Calculated properties

| Compound | Symmetry | Case | Method | Remark | Result |
|---|---|---|---|---|---|
| V2MoMn | Fm-3m | - | r²SCAN | - | density of states within about 0.2 eV of the Fermi level 0.612 states/eV per atom; mean Fermi velocity 4.945 10⁵ m/s; shear modulus (Hill average) 102.1 GPa; Young's modulus (Hill average) 268.8 GPa; elastic constant C11 451.7 GPa; elastic constant C12 139.2 GPa |
| SrMgPd (100) | Pnma | 11.3 Å film | r²SCAN | - | density of states within about 0.2 eV of the Fermi level 0.495 states/eV per atom |
| Ti6Ga2C | Fm-3m | - | PBEsol+SOC | - | density of states within about 0.2 eV of the Fermi level 1.210 states/eV per atom; largest spin moment on one atom 0.235 μB; largest orbital moment on one atom, in size 0.003 μB |
| Sc3FeGa3Sn2 | P-62m | - | HSE06 | - | density of states within about 0.2 eV of the Fermi level 0.128 states/eV per atom |
| SmPtSi | I4_1md | - | rev-vdW-DF2+U+SOC | - | density of states within about 0.2 eV of the Fermi level 1.181 states/eV per atom; largest spin moment on one atom 5.118 μB; largest orbital moment on one atom, in size 1.465 μB |
| WMo2Co2 | I4mm | (110) surface, 4.4 Å film | HSE12 | - | density of states within about 0.2 eV of the Fermi level 0.392 states/eV per atom; spin polarisation near the Fermi level -4.42 %; largest spin moment on one atom 1.915 μB |
| Hf2Mn3Fe (10-10) | P6_3/mmc | 12.5 Å film | PBEsol | - | density of states within about 0.2 eV of the Fermi level 1.156 states/eV per atom; spin polarisation near the Fermi level 8.29 %; largest spin moment on one atom 3.051 μB |
| WRh3 (100) | Pmmn | 6.5 Å film | r²SCAN | - | density of states within about 0.2 eV of the Fermi level 1.206 states/eV per atom |
| Hf2AlB6 (10-10) | P6/mmm | 9.2 Å film | PBEsol | - | density of states within about 0.2 eV of the Fermi level 0.367 states/eV per atom |
| Mn2As | F-43m | (110) surface, 9.7 Å film | LDA | doubtful | density of states within about 0.2 eV of the Fermi level 0.829 states/eV per atom; spin polarisation near the Fermi level 47.66 %; largest spin moment on one atom 2.566 μB |
| MoAl | Fd-3m | - | PBEsol | - | density of states within about 0.2 eV of the Fermi level 0.279 states/eV per atom |
| Nb3CrAl2C2 | P3m1 | - | r²SCAN | - | density of states within about 0.2 eV of the Fermi level 0.393 states/eV per atom; shear modulus (Hill average) 120.9 GPa; Young's modulus (Hill average) 298.0 GPa; elastic constant C11 331.9 GPa; elastic constant C12 103.4 GPa; elastic constant C13 124.0 GPa |
| Ca2Zn3 | P4/mbm | - | OFR2 | doubtful | density of states within about 0.2 eV of the Fermi level 0.638 states/eV per atom |
| Y2IrNi (010) | P2_1/m | 6.1 Å film | r²SCAN | - | density of states within about 0.2 eV of the Fermi level 0.728 states/eV per atom |
| YScSi (100) | I4/mmm | 4.2 Å film | r2SCAN+D3(BJ) | - | density of states within about 0.2 eV of the Fermi level 1.273 states/eV per atom |
| NbNi8 (100) | I4/mmm | 15.0 Å film | HSE06 | - | density of states within about 0.2 eV of the Fermi level 0.274 states/eV per atom; spin polarisation near the Fermi level 18.25 %; largest spin moment on one atom 0.934 μB |